{"compound": "In4Al2Sb3As3", "space_group": "P-4m2", "system": "+2.4% biaxial strain in the (001) plane", "method": "DFT (r2SCAN)", "remark": "doubtful", "index of refraction n for 589 nm light": 3.869, "Im(ñ) at 589 nm": 1.010}
{"compound": "Nb", "space_group": "Im-3m", "system": "-0.8% biaxial strain in the (110) plane", "method": "DFT (PBEsol)", "remark": "doubtful: two programs disagree under PBEsol", "index of refraction n for 589 nm light": 2.910, "observed": "unstrained Nb (Im-3m): refractive index 2.36 (at 751 nm)"}
{"compound": "Ti3Nb3Pb2", "space_group": "R32", "method": "DFT (r2SCAN)", "remark": "doubtful: two programs disagree under PBEsol", "index of refraction n for 589 nm light": 3.291}
{"compound": "Ba3In2O6", "space_group": "I4/mmm", "system": "-2.4% biaxial strain in the (001) plane, other dimensions held", "method": "hybrid DFT (HSE06)", "index of refraction n for 589 nm light": 2.016, "Im(ñ) at 589 nm": 0.000, "index of refraction n for 193 nm light": 2.247, "Im(ñ) at 193 nm": 0.344}
{"compound": "Mn2Au5", "space_group": "C2/m", "system": "no spin", "method": "DFT (PBEsol)", "remark": "doubtful: two programs disagree under PBEsol", "index of refraction n for 589 nm light": 2.817, "index of refraction n for 193 nm light": 1.254}
{"compound": "MgAg3", "space_group": "Pmmn", "method": "DFT (r2SCAN)", "remark": "doubtful", "index of refraction n for 589 nm light": 0.579}
{"compound": "Mo5V3", "space_group": "Cmmm", "method": "DFT (PBEsol)", "remark": "doubtful: two programs disagree under PBEsol", "index of refraction n for 589 nm light": 3.480, "Im(ñ) at 589 nm": 3.635, "Im(ñ) at 193 nm": 2.617}
{"compound": "NiPt3Si8", "space_group": "Pm-3m", "system": "+1.2% biaxial strain in the (110) plane", "method": "DFT (PBEsol)", "remark": "doubtful", "index of refraction n for 589 nm light": 3.558, "Im(ñ) at 589 nm": 2.150}
{"compound": "Rb2SnSeTe", "space_group": "P21/m", "method": "hybrid DFT (HSE06)", "index of refraction n for 589 nm light": 3.329, "Im(ñ) at 589 nm": 0.836, "index of refraction n for 193 nm light": 1.451, "Im(ñ) at 193 nm": 1.289}
{"compound": "AgCu2S2O10", "space_group": "C2/m", "method": "DFT (PBEsol)", "index of refraction n for 589 nm light": 1.051, "Im(ñ) at 589 nm": 0.700, "index of refraction n for 193 nm light": 2.056, "Im(ñ) at 193 nm": 0.183}
{"compound": "V2MoAl", "space_group": "P42/mmc", "method": "DFT (PBEsol)", "remark": "doubtful: two programs disagree under PBEsol", "index of refraction n for 589 nm light": 3.570, "Im(ñ) at 589 nm": 3.403, "Im(ñ) at 193 nm": 2.048}
{"compound": "Fe4Co3PtB4", "space_group": "Amm2", "method": "DFT (PBEsol)", "index of refraction n for 589 nm light": 3.218, "index of refraction n for 193 nm light": 1.657}
{"compound": "Pb3HgTe4", "space_group": "P4/mmm", "system": "at 8 GPa", "method": "DFT-LDA", "remark": "doubtful", "index of refraction n for 589 nm light": 4.022}
{"compound": "VMo3", "space_group": "Fm-3m", "system": "at 7.5 GPa", "method": "DFT (PBEsol)", "remark": "doubtful: two programs disagree under PBEsol", "index of refraction n for 589 nm light": 3.602, "Im(ñ) at 589 nm": 3.576, "Im(ñ) at 193 nm": 2.940}
{"compound": "Ti2Co4GaAl", "space_group": "P4/mmm", "method": "DFT (PBEsol)", "remark": "doubtful: two programs disagree under PBEsol", "index of refraction n for 589 nm light": 5.098, "Im(ñ) at 589 nm": 2.970, "Im(ñ) at 193 nm": 2.082}
{"compound": "MgWCo4Ga2", "space_group": "P4/mmm", "method": "DFT (r2SCAN)", "remark": "doubtful: two programs disagree under PBEsol", "index of refraction n for 589 nm light": 4.351, "Im(ñ) at 589 nm": 2.546}